First-principles data

formula  space group  case  method  remark  result
monoclinic HfO2  P21/c  C on O's site next to Mg on Hf's site, in its lowest form at each charge  DFT-HSE06  the supercell may bias an open shell's anisotropy; not checked against measurements  lowest principal value of the force dipole tensor at defect charge q = +1, Fermi level at the top of the valence band (positive when it dilates the crystal) -7.1 eV; middle principal elastic dipole moment at charge +1, Fermi level at VBM (sign convention: positive expands the crystal) -5.5 eV; maximum principal elastic dipole, charge +1, EF − E_VBM = 0 (positive for expansion) 7.3 eV
loss of one I atom from adsorbed SiBr3I to the surface, forming SiBr3* and I*, on Si-terminated NbSi2(10-12)  -  -  harmonic transition-state theory on optB88-vdW//rev-vdW-DF2  the same calculation in rev-vdW-DF2 missed its lab check on barriers  base-10 logarithm of the forward reaction rate constant in s⁻¹ at 200 °C 11.9; base-10 logarithm of the forward reaction rate constant in s⁻¹ at 300 °C 12.0; base-10 logarithm of the forward reaction rate constant in s⁻¹ at 400 °C 12.1; log10 of the backward rate constant in site⁻¹ s⁻¹ at 300 °C and unit coverages -1.0; log10 of the reaction probability per incident gas molecule at 300 °C 0.0
cubic cobalt silicide (CoSi2)  No. 225  unsupported nanowire of diameter 1.01 nm with its axis along [110], made, 24 atoms per repeat, as Co8Si16, 300 K, current along the wire  PBEsol on rescaled r2SCAN geometries  not checked against measurements; the k-mesh may miscount a channel; run without spin, though it may be magnetic  Sharvin conductance 4.94 G₀; ballistic conductance per unit cross-sectional area 0.480 ×10¹⁵ S/m²; ballistic conductance per area normalized to the bulk value 0.597; electrical conductivity normalized to the bulk value for the same constant relaxation time 0.270
Al(CH3)3Br* → Al(CH3)2Br* + CH3* on W(110)  -  -  harmonic transition-state theory on rev-vdW-DF2  this method missed its lab check on barriers; a bond is so stretched that an adsorbate may be little more than its pieces; a reactant or product has no intact minimum  base-10 logarithm of the forward reaction rate constant in s⁻¹ at 200 °C 12.4; base-10 logarithm of the forward reaction rate constant in s⁻¹ at 300 °C 12.4; base-10 logarithm of the forward reaction rate constant in s⁻¹ at 400 °C 12.5
non-crystalline In–Ga–Zn oxide with [In]:[Ga]:[Zn] = 10:1:1  -  O atom (bonded to 3 In and 1 Zn; 3.17 Å from the defect) at an O vacancy holding two H (charge +2; as one H on metal and a hydroxyl; the missing O was bonded to 2 In, 1 Ga and 1 Zn; nearest metals In at 2.1 Å, Zn at 2.2 Å, In at 2.2 Å, Ga at 2.4 Å and Ga at 3.7 Å)  HSE06 on r2SCAN geometries  such values missed their lab check; a learned potential made the glass; the sign means little, as η is near 1  ¹⁷O quadrupole coupling constant (C_Q) 1.60 MHz
beryllium-doped GaAs (F-43m) with a dopant concentration of 6.9×10²⁰ atoms/cm³ (3.12% of the gallium replaced)  -  periodic array of neutral dopants, at the undoped r2SCAN lattice, no spin-orbit coupling  TASK on r2SCAN geometries  not checked against measurements  free-hole count per dopant 1
interstitial F in amorphous In-Ga-Zn oxide (In:Ga:Zn = 2:3:1)  -  charge -1, as a fluoride ion, with F bonded to In at 2.08 Å, In at 2.14 Å, In at 2.63 Å  DFT-r2SCAN  a learned potential made the glass  wavenumber of the highest harmonic normal mode of the defect in a frozen host 449 1/cm; Bader charge on that F atom -0.80 e
non-crystalline Al2O3 with 7.2 surface OH groups per square nanometer  -  TiCl4 adsorbed, 1.11 nm² cell  r2SCAN+rVV10  one patch of a glass that a learned potential made; the slab has a lower form  shortest adsorbate–surface Ti–O distance (Ti of the adsorbate, O of the surface) 2.12 Å; shortest adsorbate–surface Cl–H distance (Cl of the adsorbate, H of the surface) 2.46 Å; maximum Ti-Cl bond elongation upon adsorption 6 %; net molecular charge in the adsorbed state (Bader partitioning) -0.14 e
otherwise H-covered 4H-SiC(000-1) with bilayer steps  -  reaction SiCl3CH3(g) → SiCl2CH3* + Cl* (dissociative adsorption; SiCl2CH3 goes to the C atom and Cl to the Si atom) at an atom of a step's edge and the lower terrace's nearest (bare Si and bare C), 2.62 nm² cell  r2SCAN+rVV10  this method missed its lab check on barriers  transition-state energy relative to the adsorbed state 0.52 eV; transition state energy with respect to the isolated reactants 0.00 eV; Ea,rev 0.96 eV; Ea,overall (largest energy increase from any state to a later one) 0.52 eV
SnO2 (P42/mnm) with F on 1.56% of the O sites (8.6×10²⁰ cm⁻³)  -  periodic array of neutral dopants, at the undoped r2SCAN lattice, no spin-orbit coupling  LAK on r2SCAN geometries  the same calculation in HSE06 missed its lab check  EF − EV 3.198 eV; blue shift of the absorption edge 1.171 eV; optical effective mass of the conduction electrons 0.383 m_0; unscreened Drude plasma energy 1.76 eV
surface reaction SiHOC(CH3)(CHC(CH3)(O))_ads → acac_ads + SiH_ads on Co(0001)  -  acac: acetylacetonate  harmonic transition-state theory on rev-vdW-DF2  this method missed its lab check on barriers  base-10 logarithm of the forward reaction rate constant in s⁻¹ at 200 °C 5.6; base-10 logarithm of the forward reaction rate constant in s⁻¹ at 300 °C 6.8; base-10 logarithm of the forward reaction rate constant in s⁻¹ at 400 °C 7.7; log10 of the backward rate constant in site⁻¹ s⁻¹ at 300 °C and unit coverages 8.6
the gas-phase reaction Ni(vtms)(CO)3 → Ni(CO)3 + SiMe3(vinyl)  -  vtms: vinyltrimethylsilane  ωB97M(2)//PBE0-D3(BJ)  this method missed its lab check  ΔH_diss(298 K) of the bond 126.0 kJ/mol
N on O's site in amorphous In-Zn oxide (In:Zn = 1:5)  -  at an O site originally bonded to Zn at 1.94 Å, Zn at 1.94 Å, Zn at 2.03 Å, Zn at 2.14 Å  HISS  a learned potential made the glass; not checked against measurements, and a related check on crystals missed; one site in one model  trap depth Ec − Et (+/−) 0.96 eV; trap level Et − Ev (+/−) 1.91 eV
gaseous Ru(CO)2(CNMe)  -  name: dicarbonyl(methyl isocyanide)ruthenium  ωB97M-V//ωB97X-D3(BJ)  -  singlet–triplet electronic energy gap (ET − ES) 0.34 eV
hydrolytic Ge–N bond scission by H2O in aqueous solution (oxidised germanium nitride surface modelled as a Ge(OH)3-NHGe(OH)3 cluster)  -  3 further explicit waters, in pure water, associative path  r2SCAN-D4/SMD//B3LYP-D4  this method missed its lab check  relative free energy of the product complex (PC) at 25 °C, with the sum of the isolated reactants set to zero -21.8 kJ/mol
SiHF(ads) → SiF(ads) + H(ads) on the Mo(321) surface  -  -  harmonic transition-state theory on optB88-vdW//rev-vdW-DF2  the same calculation in rev-vdW-DF2 missed its lab check on barriers  base-10 logarithm of the forward reaction rate constant in s⁻¹ at 200 °C 12.9; base-10 logarithm of the forward reaction rate constant in s⁻¹ at 300 °C 13.0; base-10 logarithm of the forward reaction rate constant in s⁻¹ at 400 °C 13.0; log10 of the backward rate constant in site⁻¹ s⁻¹ at 300 °C and unit coverages 8.4
non-crystalline In–Ga–Zn oxide with [In]:[Ga]:[Zn] = 5:1:6  -  O atom (neighbours In at 2.07 Å (which has 3 O), Zn at 2.08 Å (4 O), Zn at 2.12 Å (4 O), In at 2.22 Å (6 O); 3.11 Å from the defect) at an O vacancy (charge +1; the missing O was bonded to 1 In and 3 Zn; nearest metals In at 1.6 Å, Zn at 2.0 Å, Zn at 2.2 Å, Zn at 2.6 Å and Zn at 3.0 Å)  HSE06 on r2SCAN geometries  not checked against measurements; a learned potential made the glass; this form is never the stable one in HSE06  ¹⁷O Fermi contact term -48.9 MHz; smallest-magnitude principal value of the ¹⁷O hyperfine tensor -32.0 MHz; principal ¹⁷O hyperfine coupling constant of intermediate magnitude -32.1 MHz; largest-magnitude principal value of the ¹⁷O hyperfine tensor -82.6 MHz
tetragonal Ba-Pt-Cd compound BaPt2Cd4  No. 136  r2SCAN structure  r2SCAN + SOC  -  average Fermi velocity 7.58 ×10⁵ m/s
the gas-phase reaction GaH2(SiMe3) → GaH2 + SiMe3  -  -  PBE0-D3(BJ)  not checked against measurements  ΔH_diss(298 K) of the bond 276.8 kJ/mol; ΔS of reaction at T = 298 K and p = 1 bar 146 J/(mol K)
C2H5 overlayer on the Al-terminated (110) face of γ-TiAl  -  1.37 nm² cell  r2SCAN+rVV10//rev-vdW-DF2  not checked against measurements; the slab's lower magnetic state isn't used  average formation energy per adsorbate at a coverage of 0.7 nm⁻², relative to gas-phase CH4 and H2 1.42 eV
added Ru atom in a-AlN  -  charge +2, Fermi level at mid-gap, mean over cells' lowest sites  r2SCAN+rVV10 on r2SCAN geometries  not checked against measurements; a learned potential made the glass  solution energy relative to bulk Ru 3.94 eV; solution energy (atomic Ru reference) -2.73 eV
LaF3(0001)  -  ligand transfer F* + Al(CH3)3 → CH3* + AlF(CH3)2, which hands CH3 to a top La atom (originally bonded to 9 F), 1.33 nm² cell  RPBE//r2SCAN+rVV10  not checked against measurements; the ligand ends on another atom  net reaction energy including product desorption, relative to the separated reactants 1.03 eV; E_des(product) 0.19 eV
O_i in a-In-Ga-O (In:Ga = 2:1)  -  at a site where it rests at charge 0 as a peroxide ion, with O bonded to In at 2.12 Å, In at 2.19 Å, and O bonded to In at 2.22 Å, In at 2.25 Å, In at 2.35 Å  DFT-r2SCAN  a learned potential made the glass; not checked against measurements, and a related check on crystals missed; a single hole may be bound too weakly; one site in one model  trap depth Ec − Et (0/−) 0.21 eV; trap depth Ec − Et (−/2−) 1.06 eV; trap level Et − Ev (0/−) 1.32 eV; trap level Et − Ev (−/2−) 0.47 eV
amorphous SiO2 with 4.1 OH per nm²  -  reaction O-H* + Hf(OtBu)4 → O-Hf(OtBu)3* + tBuOH (Hf(OtBu)4 = tetrakis(tert-butoxo)hafnium) at a full inhibitor layer of butylphosphonic acid (bound by BuPO3H2 + OH* → PC4H10O3* + H2O; 3.4 per nm²), less one molecule per cell,, 1.45 nm² cell, gas at 10 Pa  transition-state theory on ωB97M-V//r2SCAN+rVV10  not checked against measurements; from a constrained structure, not a true saddle; one patch of a glass that a learned potential made; the slab has a lower form; with estimated vibrations  log10 of the surface reaction rate constant relative to the adsorbed state, k in s⁻¹, T = 250 °C -4.3
atomic F adsorbed on fluorinated rutile GeO2(110), with 5.6 terminal F and 5.6 bridging F per nm²  -  coverage 0.93 per nm²  HSE06-D3//r2SCAN+rVV10  not checked against measurements; depends on the slab's thickness  electronic adsorption energy ΔE_ads, exothermic negative -0.06 eV; ΔE_ads relative to ½ F2(g) 0.71 eV
β-N4Si3  -  H–B complex (H_i–B_Si), charge 0, C1 symmetry  DFT-r2SCAN  -  H–N bond length at the defect 1.010 Å; H···N distance from the defect H atom to the nearest acceptor it points toward 2.009 Å; mean B–N distance (defect B to 3 N neighbours) 1.498 Å; total spin magnetic moment 0 Bohr magnetons
SbBr2 + Cl⁺ + 2e⁻ channel in the electron ionization of gas-phase SbClBr2  -  -  B2GP-PLYP-D3(BJ)//ωB97X-D3(BJ)  not checked against measurements  0 K thermochemical threshold energy 16.14 eV
silyl-transfer reaction GeCl4 + Si2H6 → GeCl3SiH3 + SiH3Cl in the gas phase  -  -  transition-state theory with Eckart tunneling on r2SCAN-D4//ωB97X-D3(BJ)  not checked against measurements  log10(k∞/cm³ molecule⁻¹ s⁻¹) at 100 °C -43.5; log10(k∞/cm³ molecule⁻¹ s⁻¹) at 200 °C -37.2; log10(k∞/cm³ molecule⁻¹ s⁻¹) at 300 °C -33.1; log10(k∞/cm³ molecule⁻¹ s⁻¹) at 400 °C -30.2
InGaZnO4 (amorphous, low density, 5.24 g/cm³)  -  O atom (bonded to 2 Ga and 1 Zn at 1.82 to 2.01 Å), defect-free, quenched sample 6  LAK on r2SCAN geometries  such values missed their lab check; a learned potential made the glass  ¹⁷O quadrupole coupling constant (C_Q) 3.88 MHz
NaCl-type GaN with 16.7% Ca and 8.33% Ta substitution on the cation sublattice  -  stress-free, one quasi-random Ga36Ca8Ta4N48 cell  r2SCAN+rVV10  -  effective coordination number of N 4.2; mean bond length around N 2.063 Å
reactant complex (RC) for the ligand-exchange reaction WOF4 + Al(CH3)3 → WO(CH3)F3 + Al(CH3)2F in the gas phase  -  singlet  PW6B95-D3(BJ)//ωB97X-D3(BJ)  not checked against measurements  ΔH_298 with respect to the isolated reactants -25.1 kJ/mol
gas-phase protolysis Pt(CH3)2(cod) + N2H4 → Pt(NH2NH)(CH3)(cod) + CH4  -  cod: 1,5-cyclooctadiene  transition-state theory with Eckart tunneling on ωB97M-V//ωB97X-D3(BJ)  this method missed its lab check on rates  log10(k∞/k_coll) at 100 °C -26.0; log10(k∞/k_coll) at 200 °C -21.9; log10(k∞/k_coll) at 300 °C -19.1; log10(k∞/k_coll) at 400 °C -17.1